DFT results

r²SCAN+rVV10 run on PdPtCu4Zn6 (I4/mmm) finished: density of states within about 0.4 eV of the Fermi energy = 0.287 states/eV per atom
DFT-LDA run on W6Si3C2N (P2), +1% biaxial strain in the (001) plane, other dimensions held finished: density of states within about 0.4 eV of the Fermi energy = 0.488 states/eV per atom